With ωB97X-D3(BJ), we obtain for gaseous CaBr⁻ (singlet, anion of: calcium monobromide) a calcium–bromine distance of 2.676 Å.